Computed values

1. SiO<sub>2</sub>(101) surface in the α-cristobalite phase with a silanol number of 4.9 OH/nm² (single silanols), etch step (*O)2TiF2 + HCl(g) → (*O)TiClF2 + *OH (HCl breaking the Ti-O back bond; once the site has reacted with 1 HF; Ti in place of the reacting Si atom; the site also has a dative bond to *OH), 1.63 nm² slab model: transition-state theory on HSE06-D3(BJ)//r²SCAN+rVV10 (remark: r2SCAN+rVV10 missed its lab check on barriers) log10 of the rate of crossing the barrier in s⁻¹ (from the gas at 1 Torr, per free site, 25 °C) -3.9, log10 of the rate of crossing the barrier in s⁻¹ (from the gas at 1 Torr, per free site, 250 °C) -1.3, log10 of the rate of crossing the barrier in s⁻¹ (from the gas at 1 Torr, per free site, 600 °C) 0.2, log10 of the rate constant of crossing the barrier in s⁻¹ (from the adsorbed state, 25 °C) 0.7, log10 of the rate constant of crossing the barrier in s⁻¹ (from the adsorbed state, 250 °C) 5.5, log10 of the rate constant of crossing the barrier in s⁻¹ (from the adsorbed state, 600 °C) 8.0
2. clean Si(001)-2×1, strained by −3.0% in its plane, reaction AsH3(g) → AsH2* + H* (dissociative adsorption) at the two atoms of one dimer (bare Si and bare Si), 2.22 nm² cell: transition-state theory on r²SCAN+rVV10 (remark: this method missed its lab check on barriers) log10 of the rate of crossing the barrier in s⁻¹ (from the gas at 1 Torr, per free site, 600 °C) 4.4, log10 of the rate of crossing the barrier in s⁻¹ (from the gas at 1 Torr, per free site, 800 °C) 4.1, log10 of the rate of crossing the barrier in s⁻¹ (from the gas at 1 Torr, per free site, 1000 °C) 3.9, log10 of the rate constant of crossing the barrier in s⁻¹ (from the adsorbed state, 400 °C) 8.4, log10 of the rate constant of crossing the barrier in s⁻¹ (from the adsorbed state, 600 °C) 9.4, log10 of the rate constant of crossing the barrier in s⁻¹ (from the adsorbed state, 800 °C) 10.0
3. otherwise H-covered Si(001)-2×1, reaction SiH3CH3(g) → SiH3* + CH3* (dissociative adsorption) at the two atoms of one dimer (bare Ge and bare Ge), 2.36 nm² cell: transition-state theory on RPBE//r²SCAN+rVV10 (remark: r2SCAN+rVV10 missed its lab check on barriers) log10 of the rate of crossing the barrier in s⁻¹ (from the gas at 1 Torr, per free site, 400 °C) -11.5, log10 of the rate of crossing the barrier in s⁻¹ (from the gas at 1 Torr, per free site, 600 °C) -8.3, log10 of the rate of crossing the barrier in s⁻¹ (from the gas at 1 Torr, per free site, 800 °C) -6.3, log10 of the rate of crossing the barrier in s⁻¹ (from the gas at 1 Torr, per free site, 1000 °C) -4.9
4. H-terminated Si(001)-(2×1) apart from the reaction site, with one Sb atom in the nearest equivalent top-layer site not bonded to the reaction site, reaction SiH2Cl2(g) → SiH2Cl* + Cl* (dissociative adsorption) at the two atoms of one dimer (bare Si and bare Si), no hydrogen adsorbed on antimony, 2.36 nm^2 supercell: transition-state theory on r²SCAN+rVV10 (remark: this method missed its lab check on barriers) log10 of the rate of crossing the barrier in s⁻¹ (from the gas at 1 Torr, per free site, 400 °C) 3.3, log10 of the rate of crossing the barrier in s⁻¹ (from the gas at 1 Torr, per free site, 600 °C) 2.9, log10 of the rate of crossing the barrier in s⁻¹ (from the gas at 1 Torr, per free site, 800 °C) 2.6, log10 of the rate of crossing the barrier in s⁻¹ (from the gas at 1 Torr, per free site, 1000 °C) 2.5, log10 of the rate constant of crossing the barrier in s⁻¹ (from the adsorbed state, 400 °C) 11.5, log10 of the rate constant of crossing the barrier in s⁻¹ (from the adsorbed state, 600 °C) 11.6
5. β-Si3N4(0001) with 6.0 NH2 and 6.0 NH per nm², reaction N-H* + SiMe3Cl → N-SiMe2Cl* + CH4 (first ligand exchange), 1.50 nm² cell: transition-state theory on ωB97M-V//r²SCAN+rVV10 (remark: r2SCAN+rVV10 missed its lab check on barriers; a higher saddle may lie on the way) log10 of the rate of crossing the barrier in s⁻¹ (from the gas at 1 Torr, per free site, 100 °C) -25.8, log10 of the rate of crossing the barrier in s⁻¹ (from the gas at 1 Torr, per free site, 200 °C) -20.5, log10 of the rate of crossing the barrier in s⁻¹ (from the gas at 1 Torr, per free site, 300 °C) -17.0, log10 of the rate of crossing the barrier in s⁻¹ (from the gas at 1 Torr, per free site, 400 °C) -14.5, log10 of the rate constant of crossing the barrier in s⁻¹ (from the adsorbed state, 100 °C) -19.8, log10 of the rate constant of crossing the barrier in s⁻¹ (from the adsorbed state, 200 °C) -13.3
6. bare (10-10) surface of GaN, etch step CH2F2(g) → CH2F (on 1 N) + F (on 1 Ga) (CH2F2 breaking its C-F bond), 0.99 nm² slab model: transition-state theory on HSE06-D3(BJ)//r²SCAN+rVV10 (remark: not checked against measurements) log10 of the rate of crossing the barrier in s⁻¹ (from the gas at 1 Torr, per free site, 25 °C) -15.1, log10 of the rate of crossing the barrier in s⁻¹ (from the gas at 1 Torr, per free site, 250 °C) -7.8, log10 of the rate of crossing the barrier in s⁻¹ (from the gas at 1 Torr, per free site, 600 °C) -3.6, log10 of the rate constant of crossing the barrier in s⁻¹ (from the adsorbed state, 25 °C) -12.8, log10 of the rate constant of crossing the barrier in s⁻¹ (from the adsorbed state, 250 °C) -1.8, log10 of the rate constant of crossing the barrier in s⁻¹ (from the adsorbed state, 600 °C) 4.2
7. unpassivated, adsorbate-free Ge(001) surface, 2×1, reaction GeH4(g) → GeH3* + H* (dissociative adsorption) at neighbouring atoms of two dimers in one row (bare Ge and bare Ge), lateral cell area of 2.56 nm²: transition-state theory on r²SCAN+rVV10 (remark: this method missed its lab check on barriers) log10 of the rate of crossing the barrier in s⁻¹ (from the gas at 1 Torr, per free site, 300 °C) 0.6, log10 of the rate of crossing the barrier in s⁻¹ (from the gas at 1 Torr, per free site, 400 °C) 0.9, log10 of the rate of crossing the barrier in s⁻¹ (from the gas at 1 Torr, per free site, 500 °C) 1.2, log10 of the rate constant of crossing the barrier in s⁻¹ (from the adsorbed state, 300 °C) 7.0, log10 of the rate constant of crossing the barrier in s⁻¹ (from the adsorbed state, 400 °C) 7.8, log10 of the rate constant of crossing the barrier in s⁻¹ (from the adsorbed state, 500 °C) 8.3
8. bare a-HfO<sub>2</sub> slab, etch step *HfF + HF(g) → *HfF-F + H (on 1 O) (HF splitting its H-F bond; once the site has reacted with 1 HF), A = 1.19 nm² per surface cell: transition-state theory on HSE06-D3(BJ)//r²SCAN+rVV10 (remark: not checked against measurements; one patch of a glass that a learned potential made) log10 of the rate of crossing the barrier in s⁻¹ (from the gas at 1 Torr, per free site, 25 °C) 4.5, log10 of the rate of crossing the barrier in s⁻¹ (from the gas at 1 Torr, per free site, 250 °C) 3.6, log10 of the rate of crossing the barrier in s⁻¹ (from the gas at 1 Torr, per free site, 600 °C) 3.2, log10 of the rate constant of crossing the barrier in s⁻¹ (from the adsorbed state, 25 °C) 6.1, log10 of the rate constant of crossing the barrier in s⁻¹ (from the adsorbed state, 250 °C) 8.6, log10 of the rate constant of crossing the barrier in s⁻¹ (from the adsorbed state, 600 °C) 9.9
9. fluorinated α-Al2O3(0001), with 15.3 F per nm², ligand transfer F* + AlCl(CH3)2 → Cl* + AlF(CH3)2, which hands Cl to a top Al atom (originally bonded to 3 O and 3 F; already with 1 Cl in place of as many F), 1.37 nm² cell: transition-state theory on HSE06-D3(BJ)//r²SCAN+rVV10 (remark: r2SCAN+rVV10 missed its lab check on barriers; a lower path may exist; a surface atom is also pulled from its site; the products lie above the transition state) log10 of the rate of crossing the barrier in s⁻¹ (from the gas at 1 Torr, per free site, 150 °C) -12.7, log10 of the rate of crossing the barrier in s⁻¹ (from the gas at 1 Torr, per free site, 250 °C) -10.3, log10 of the rate of crossing the barrier in s⁻¹ (from the gas at 1 Torr, per free site, 350 °C) -8.6, log10 of the rate constant of crossing the barrier in s⁻¹ (from the adsorbed state, 150 °C) -5.8, log10 of the rate constant of crossing the barrier in s⁻¹ (from the adsorbed state, 250 °C) -2.5, log10 of the rate constant of crossing the barrier in s⁻¹ (from the adsorbed state, 350 °C) -0.2
10. bare NiSi(010), in the setting Pnma, whose b is the shortest axis, etch step SF6(g) → 2 F (each on 1 Si) + SF4 (on 1 Ni), where the SF4 is held only through its F, with no bond from its S to the surface (SF6 breaking its S-F bond), 1.13 nm² cell: transition-state theory on RPBE//r²SCAN+rVV10 (remark: not checked against measurements; a structure isn't fully relaxed; the surface is metastable, as it has a lower form) log10 of the rate of crossing the barrier in s⁻¹ (from the gas at 1 Torr, per free site, 25 °C) -3.3, log10 of the rate of crossing the barrier in s⁻¹ (from the gas at 1 Torr, per free site, 250 °C) -0.2, log10 of the rate of crossing the barrier in s⁻¹ (from the gas at 1 Torr, per free site, 600 °C) 1.7
11. fluorinated anatase TiO2(101), with 10.3 F per nm², ligand transfer F* + TiCl4 → Cl* + TiFCl3, which hands Cl to a top Ti atom (originally bonded to 4 O and 2 F), 1.16 nm² cell: transition-state theory on r²SCAN+rVV10 (remark: this method missed its lab check on barriers; a lower path may exist) log10 of the rate of crossing the barrier in s⁻¹ (from the gas at 1 Torr, per free site, 150 °C) -4.4, log10 of the rate of crossing the barrier in s⁻¹ (from the gas at 1 Torr, per free site, 250 °C) -3.4, log10 of the rate of crossing the barrier in s⁻¹ (from the gas at 1 Torr, per free site, 350 °C) -2.7, log10 of the rate constant of crossing the barrier in s⁻¹ (from the adsorbed state, 150 °C) 2.7, log10 of the rate constant of crossing the barrier in s⁻¹ (from the adsorbed state, 250 °C) 4.4, log10 of the rate constant of crossing the barrier in s⁻¹ (from the adsorbed state, 350 °C) 5.5
12. (111)-oriented gold with a clean surface, etch step HBr(g) → Br (on 3 Au) + H (on 1 Au) (HBr breaking its H-Br bond), A = 1.16 nm² per surface cell: transition-state theory on r²SCAN+rVV10 (remark: not checked against measurements) log10 of the rate of crossing the barrier in s⁻¹ (from the gas at 1 Torr, per free site, 250 °C) 4.1, log10 of the rate of crossing the barrier in s⁻¹ (from the gas at 1 Torr, per free site, 600 °C) 3.7, log10 of the rate constant of crossing the barrier in s⁻¹ (from the adsorbed state, 25 °C) 9.1, log10 of the rate constant of crossing the barrier in s⁻¹ (from the adsorbed state, 250 °C) 10.4, log10 of the rate constant of crossing the barrier in s⁻¹ (from the adsorbed state, 600 °C) 11.1